{"formula": "KLaO2", "sg": "R-3m", "xc": "PBEsol", "lowest ω_opt(Γ) (< 0 if imaginary) [1/cm]": 88.81, "average κL at 300 K [W m-1 K-1]": 4.800, "phonon thermal conductivity perpendicular to the c-axis at 300 K [W m-1 K-1]": 5.994, "κph ∥ c at 300 K [W m-1 K-1]": 2.412, "directionally averaged lattice thermal conductivity at 300 K without isotope scattering [W m-1 K-1]": 4.816}
{"formula": "TaNbC2", "sg": "P-4m2", "xc": "PET-OMAD-S (machine-learned potential)", "lowest ω_opt(Γ) (< 0 if imaginary) [1/cm]": 137.9}